First-principles data

HISS run on β-gallia (space group C2/m), S–vacancy defect pair (SO–VO), 3-fold Ga-coordinated O site (mean distance 1.91 Å) and 3-fold Ga-coordinated O site (mean distance 1.91 Å), total magnetic moment 0 μB for q = +2 and 1 μB for q = +1, metastable configuration for q = +2 (remark: one charge is never the lowest (negative U); one vibration describes it poorly; from an extrapolated curve; such barriers missed their lab check, and real ones can be far lower) finished: electron capture barrier E_b (classical, CCD, initial charge state q = +2) = 0.03 eV, Marcus barrier for electron capture in charge state +2 = 0.02 eV
r2SCAN with semicore states run on amorphous phase of In-Ga-Zn-O with 3:2:1 cation stoichiometry, O atom (bonded to 2 In, 1 Ga and 1 Zn at 1.90 to 2.26 Å), defect-free, melt-quenched sample 8 (remark: such values missed their lab check; a learned potential made the glass) finished: electric quadrupole coupling constant C_Q of the O-17 nucleus = 1.69 MHz
HISS run on a Ge dangling bond (backed by two Si and one Ge) near the interface of SiO2 on relaxed Si0.25Ge0.75(001), 1.4 Å into the Si0.25Ge0.75 from interface 1, total charge 0, reaction: Ge• + NH3 → Ge-NH2 + H (remark: one path at one site in one model; the bonds that change differ from those named; the released atom ends up bonded, not free; an end point may not be fully relaxed; the path dips below its start; the products have a lower arrangement; not checked against measurements) finished: reaction energy = 0.61 eV
rev-vdW-DF2 run on SiH3CH3(a) → SiH2CH3(a) + H(a) on Si-terminated NbSi2(10-12) predosed to a coverage of 5.2 I atoms/nm², slab area 1.53 × 10⁻¹⁴ cm² per cell (remark: this method missed its lab check on clean surfaces' barriers; the surface itself rearranges; an adsorbed state may be short-lived; the layer rearranges into a higher form than its reference, and a lower one may exist) finished: E_a from the adsorbed reactant = 0.07 eV
binary-encounter-Bethe (BEB) theory on G0W0 levels//ωB97X-D3(BJ) run on gaseous Bi(OH)2, name: dihydroxobismuth (remark: not checked against measurements) finished: Maxwellian electron-impact ionization rate coefficient at T_e = 2 eV = 4.5e-16 m³/s, Maxwellian electron-impact ionization rate coefficient at T_e = 3 eV = 2.8e-15 m³/s, Maxwellian electron-impact ionization rate coefficient at T_e = 5 eV = 1.5e-14 m³/s, Maxwellian electron-impact ionization rate coefficient at T_e = 10 eV = 6.8e-14 m³/s
DD-PBE0 run on self-trapped holes (a peroxide at charge +2) in amorphous In-Ga-Zn oxide (In:Ga:Zn = 2:3:1), within a few Å of an O site at E_V, initially d(O–Ga) = 1.90 Å, d(O–Zn) = 1.96 Å and d(O–In) = 2.09 Å (remark: a learned potential made the glass; not checked against measurements, and a related check on crystals missed; a single hole may be bound too weakly; one site in one model) finished: U_eff = -0.99 eV
PBEsol run on monoclinic (P21/c) Hf0.75Zr0.25O2 with Sc on 6.25% of the cation sites and compensating vacancies on 1.56% of the O sites, stress-free, one quasi-random Hf23Zr7Sc2O63 cell (remark: not checked against measurements) finished: ΔE vs. Pca2_1 = -58.0 meV per formula unit
r2SCAN with HSE06 band edges run on silicon carbodiimide nitride (Si2CN4) (space group Aea2), interstitial K (K_i), with Δμ_K = -1.52 eV relative to the elemental phase (remark: a lower state may be missing; the host itself is unstable; the chemical potentials are unsure; not checked against measurements) finished: formation energy in the +1 charge state with the Fermi level at the valence band maximum = -2.34 eV, defect formation energy E^f for a mid-gap Fermi level = 0.54 eV
LAK on r2SCAN geometries run on amorphous In-Ga oxide (In:Ga = 1:1), O atom (bonded to 2 In and 1 Ga; 2.90 Å from the defect) at an O vacancy holding one H (charge +1; as H on metal; the missing O was bonded to 1 In and 2 Ga; nearest metals Ga at 1.9 Å, In at 2.3 Å, Ga at 2.8 Å, In at 3.5 Å and In at 3.6 Å) (remark: such values missed their lab check; a learned potential made the glass) finished: electric quadrupole coupling constant C_Q of the O-17 nucleus = 2.97 MHz
PBE0-D3(BJ)/SMD//B3LYP-D4 run on aqueous oxidation of the Si-Si bond of Si(OH)-Si at a corner of a ten-atom cage cut from silicon and capped with H, as on a (111) face (a cluster model of silicon) by H2SO5, multi-step oxidation pathway, 3 extra explicit waters, 1 mol L⁻¹ pre-associated etchant (remark: this method missed its lab check) finished: largest free energy barrier at 25 °C measured from the reactants or any preceding minimum = 83.1 kJ/mol, base-10 logarithm of the per-bond Eyring rate in s⁻¹ at 25 °C and a pre-associated etchant concentration of 1 mol L⁻¹ = -1.8
DD-PBE0 on HSE06 geometries run on hafnium dioxide (HfO2) (space group Pca21), Al–N defect pair (AlHf–NO), charge -1, spin 1/2, on the O site with 3 Hf at a mean 2.10 Å, about C1 symmetry, nucleus: O with 3 Hf at 2.02 to 2.10 Å, 2.9 Å from the atom with the most spin (remark: the electron may be partly the host's own) finished: a_iso(¹⁷O) = -7.09 MHz, ¹⁷O anisotropic HFCC A_aniso (A∥ = A_iso + 2A_aniso) = -2.78 MHz, spin density integrated over the atom's Voronoi cell = 0.017 electrons
HSE06 on r2SCAN+rVV10 geometries run on polar orthorhombic (Pca21) ZrO2 with Ti on 12.5% of the cation sites, clamped to the polar phase's (001) plane at 0% biaxial strain, in its own lowest orientation, one quasi-random Zr28Ti4O64 cell (remark: not checked against measurements) finished: film energy relative to the polar orthorhombic phase (Pca2_1) film = 0.0 meV per formula unit